Computed values

compound & case & functional & H-O distance at the transition state (a bond that the reaction forms) [Å] & In-O distance at the transition state (a bond that the reaction forms) [Å] & O-H distance at the transition state (a bond that the reaction breaks) [Å] & In-O distance at the transition state (a bond that the reaction breaks, shorter of two) [Å] & In-O distance at the transition state (a bond that the reaction breaks, longer of two) [Å] & lower bound on the transition state's imaginary frequency [cm-1] \\
\hline
hydroxylated α-cristobalite SiO$_{2}$(101) (single silanols, 4.9 OH/nm²) & reaction O-H* + In(acac)3 → O-In(acac)2* + Hacac (first ligand exchange), 1.63 nm² supercell & r2SCAN+rVV10 & 1.24 & 2.18 & 1.18 & 2.18 & 3.48 & 358 \\